DFT results

formula & symmetry & method & spin-wave stiffness by linear response [meV Å²] \\
\hline
CaMnTc₂O₆ & R3, rhombohedral & r²SCAN linear response & 429 \\